{"formula": "an isolated pair of neutral Co and Au atoms", "case": "lowest electronic state found, relative to the separate atoms", "xc": "scalar-relativistic ωB97M-V", "remark": "not checked against measurements", "energy relative to the separated atoms at R = 0.8 Å [eV]": 436.8, "energy relative to the separated atoms at R = 0.9 Å [eV]": 261.6, "energy relative to the separated atoms at R = 1 Å [eV]": 161.9, "energy relative to the separated atoms at R = 1.1 Å [eV]": 102.3, "energy relative to the separated atoms at R = 1.2 Å [eV]": 65.45, "energy relative to the separated atoms at R = 1.3 Å [eV]": 42.02}
{"formula": "Ru(0001) with 8.9 O/nm² on the terrace", "case": "etch step *RuO2 + *O → RuO3(g) (the Ru is an adatom, and takes O from the terrace), 1.01 nm² surface cell", "xc": "r2SCAN+rVV10", "remark": "not checked against measurements", "ΔE_r for forming the separated products [eV]": 4.19, "surface reaction energy before product desorption [eV]": 0.50, "energy to desorb the gaseous product [eV]": 3.69, "ΔE_rxn with the product adsorbed in its lowest-energy form found [eV]": -0.08, "product desorption energy from the most stable adsorption geometry found [eV]": 4.27}
{"formula": "amorphous InGaZnO4", "case": "O atom (bonded to 2 Ga and 1 Zn; 3.67 Å from the defect) at interstitial H (charge -1; as a hydroxyl; nearest metals Zn at 2.3 Å, Ga at 2.3 Å, Ga at 2.5 Å, Ga at 2.6 Å and Zn at 2.9 Å)", "xc": "HSE06 on r2SCAN geometries", "remark": "such values missed their lab check; a learned potential made the glass; it may ionize in a larger cell; metals trap two of the electrons, and in HSE06 such forms are almost never as stable as charge +1", "¹⁷O NMR quadrupolar coupling parameter C_Q [MHz]": 5.58}
{"formula": "gaseous Ge2", "case": "name: digermanium", "xc": "binary-encounter-Bethe (BEB) theory on Hartree-Fock orbitals with an ωB97M-V threshold", "remark": "not checked against measurements", "total electron ionization cross section at 50 eV [Å²]": 9.43, "total electron ionization cross section at 70 eV [Å²]": 8.76, "total electron ionization cross section at 100 eV [Å²]": 7.65, "total electron ionization cross section at 200 eV [Å²]": 5.23, "total electron ionization cross section at 500 eV [Å²]": 2.75, "total electron ionization cross section at 1000 eV [Å²]": 1.59}
{"formula": "restructured a-Ta2O5 with OH groups after adsorption of 1.6 HF molecules per nm²", "case": "1.27 nm² surface cell", "xc": "r2SCAN+rVV10", "remark": "from a provisional projection; one patch of a glass that a learned potential made", "⟨ICOHP⟩ of intact Ta–O back bonds, before modification, surface Ta sites taking up 1 added F [eV]": -6.40, "average Ta-O back-bond ICOHP after surface modification (unbroken bonds, surface Ta with 1 added F) [eV]": -6.03}
{"formula": "gaseous GeH2(NMe2)", "case": "name: (dimethylamido)dihydridogermanium", "xc": "PBE0-D3(BJ)//ωB97X-D3(BJ)", "remark": "not checked against measurements", "vertical IE [eV]": 7.22, "adiabatic ionisation energy [eV]": 6.50, "EA (vertical) [eV]": 0.66, "AEA [eV]": 1.42, "vertical detachment energy of the anion [eV]": 2.28}
{"formula": "an extra Ni atom in amorphous CaMgSi2O6", "case": "Fermi level at mid-gap", "xc": "HSE06 on r2SCAN geometries", "remark": "not checked against measurements; a learned potential made the glass", "equilibrium charge state [e]": 2}
{"formula": "the gas-phase oxidative addition Ir(acac)(cod) + HCl → IrH(acac)(cod)Cl", "case": "acac: acetylacetonate, cod: 1,5-cyclooctadiene", "xc": "transition-state theory with Eckart tunneling on PW6B95-D3(BJ)//ωB97X-D3(BJ)", "remark": "the same calculation in ωB97M-V missed its lab check on rates; may be far slower at low pressure", "common logarithm of the high-pressure limiting rate coefficient in cm³ molecule⁻¹ s⁻¹ at 100 °C": -18.8, "common logarithm of the high-pressure limiting rate coefficient in cm³ molecule⁻¹ s⁻¹ at 200 °C": -17.7, "common logarithm of the high-pressure limiting rate coefficient in cm³ molecule⁻¹ s⁻¹ at 300 °C": -16.9, "common logarithm of the high-pressure limiting rate coefficient in cm³ molecule⁻¹ s⁻¹ at 400 °C": -16.4}
{"formula": "wurtzite AlN with 16.7% La on the cation sublattice", "case": "(0001) film, biaxial strain ε = -3%, one Al40La8N48 quasirandom cell, no domain walls", "xc": "LDA", "remark": "not checked against measurements", "piezoelectric modulus e33 [C m⁻²]": 0.97, "piezoelectric modulus e31 [C m⁻²]": -0.79, "piezoelectric modulus e15 [C m⁻²]": -0.87, "e31,f [C m⁻²]": -1.12}
{"formula": "GaF3(01-12) at its fivefold site", "case": "ligand transfer F* + Al(CH3)3 → CH3* + AlF(CH3)2, which hands CH3 to a top Ga atom (originally bonded to 5 F), 2.01 nm² surface cell", "xc": "HSE06-D3(BJ)//r2SCAN+rVV10", "remark": "not checked against measurements; a ligand has nearly transferred in the adsorbed state", "ΔE_ads before reaction (negative if bound) [eV]": -2.38}
{"formula": "gas-phase dissociative ionization e⁻ + ZnEt(CF3) → ZnEt + CF3⁺ + 2 e⁻", "xc": "B2GP-PLYP-D3(BJ)//ωB97X-D3(BJ)", "remark": "not checked against measurements", "thermodynamic threshold (T = 0 K) [eV]": 12.16}
{"formula": "rearranged form of α-cristobalite SiO2(101) with NH2, after replacing 4.9 NH2 per nm² by Cl", "case": "removal of one surface atom as SiCl4(g), 1.63 nm² surface cell", "xc": "HSE06//r2SCAN+rVV10", "remark": "not checked against measurements; an upper bound; the surface is metastable, as it has a lower form", "E_rem, lowest value among the sites found, any ligands sourced from the surface [eV]": 12.77}